Bi2 Ca1 Zr1 (space group R-3m), uniaxially strained by -2.4% along [1-100] | PET-OMat-S (machine-learned potential) | volume per atom 30.2 Å^3/atom